First-principles data

We ran PBE on Pb3 Se3 Sn1 Te1 (space group Cm, No. 8) and found that its ⟨d⟩ from the Sn site to its 3 NNs is 2.941 Å.